Calculated properties

When a 2D sheet of ordered W0.5Mo0.5O3 (uniaxially strained by +1.5% along a shortest lattice vector) is calculated with PBEsol+U (remark: doubtful), the VBM depth below vacuum is 8.15 eV. We ran HSE06@PBE on a 2D sheet of platinum diselenide (ε_yy = +4%, other strain components zero, y in-plane and ⊥ shortest lattice vector) and found that its VBM depth below vacuum is 6.07 eV. We ran DFT (PBEsol) on a 2D sheet of germanium selenide (under an in-plane biaxial strain of +3%) and found that its VBM depth below vacuum is 4.75 eV. When a sheet of HfSSe (-0.5% biaxial strain in its plane) is calculated with HSE06@PBE, the VBM depth below vacuum is 6.07 eV. We ran DFT (PBE) on a 2D sheet of aluminum phosphide and found that its VBM depth below vacuum is 5.35 eV. When a 2D sheet of ordered W0.5Mo0.5S2 (under an in-plane biaxial strain of +1%) is calculated with DFT (PBEsol), the VBM depth below vacuum is 5.78 eV. We ran r2SCAN+rVV10 on a sheet of MgI2 and found that its VBM depth below vacuum is 6.69 eV. When a 2D sheet of lead selenide is calculated with DFT (PBEsol), the VBM depth below vacuum is 4.40 eV. We ran DFT (r2SCAN) on a 2D sheet of HfZrN2Br2 (ε_yy = +6%, other strain components zero, y in-plane and ⊥ shortest lattice vector) (remark: doubtful) and found that its VBM depth below vacuum is 6.64 eV. When a 2D sheet of SnSSe (under an in-plane biaxial strain of +1.2%) is calculated with HSE06@PBE (remark: doubtful), the VBM depth below vacuum is 6.59 eV. We ran DFT (PBE) on a 2D sheet of Ge2SbScSe5 (under an in-plane biaxial strain of +2%) (remark: doubtful) and found that its VBM depth below vacuum is 5.05 eV. When a 2D sheet of Ge2MoCrTe6 (under an in-plane biaxial strain of -1%) is calculated with DFT (PBEsol), the VBM depth below vacuum is 4.97 eV.